| Crystal | Symmetry | Method | Remark | Debye temperature from elastic constants [K] |
|---|---|---|---|---|
| CaLa2Ru | R-3m, No. 166 | HSE | - | 155.2 |
| HfMo2PtS8 | C2/m, No. 12 | r²SCAN | - | 277.9 |
| Cs2KNaOAt2 | Immm, No. 71 | HSE | - | 94.90 |
| W2TiMoSi4 | Pm | GGA-PBEsol | - | 481.4 |
| cadmium cyanamide | I-4m2, No. 119 | GGA-PBEsol | - | 209.8 |
| Li5VO5 | C2/m, No. 12 | CAM-B3LYP | - | 827.2 |
| Ag4TeS7 | P1, No. 1 | PET-OMat-S (machine-learned potential) | - | 163.4 |
| Pb2IrBiO6 | R-3, No. 148 | r²SCAN | - | 284.1 |
| Ga2Al2As3Sb | Cmm2 | MACE-MPA-0 (machine-learned potential) | - | 289.6 |
| Ga4PNSb2 | Pmm2, No. 25 | SevenNet-0 (machine-learned potential) | doubtful: it relaxed to a cell whose proportions differ from the given one's by over 8% | 169.6 |
| YScSbAsO8 | I-4m2, No. 119 | MACE-MPA-0 (machine-learned potential) | - | 482.5 |
| ZnIn2O2Se2 | C2, No. 5 | GGA-PBEsol | - | 207.2 |
| BeAg2I4 | I-42m, No. 121 | GFN1-xTB (tight binding) | - | 118.9 |
| Ag3CuPd2Sn2 | Amm2, No. 38 | GGA-PBEsol | - | 233.5 |
| HfIrSi2 | Pmn2_1, No. 31 | GGA-PBEsol | - | 296.0 |
| Ga2AlAsSe3 | Cm, No. 8 | GGA-PBEsol | - | 264.6 |